Ge1 O8 Si1 Zn4 (I-4, no. 82), +1.2% [001]/[100] shear strain; PBEsol; computed minimum direct band gap: 2.386 eV
yttrium scandium indium nitride (YScInN3) (P3m1, no. 156), biaxial ε∥ = -1.6%, (10-10) plane; r2SCAN; computed bandgap energy: 1.5 eV
rhombohedral bismuth ferrite (R3c, no. 161), biaxial ε∥ = +2.4%, (0001) plane; PBE; total magnetic moment per atom: 0.0 Bohr magnetons per atom; vs measured: BiFeO3 (perovskite): saturation moment per atom = 0.01 μB (in a saturating field, 5 K, weak ferromagnetism of canted antiferromagnet, epitaxial film, SQUID magnetometry)
mercury indium gallium selenide (HgInGaSe4) (Aem2, no. 39), at 0.5 GPa; MACE-MPA-0 (machine-learned potential); atomic volume: 28 Å3/atom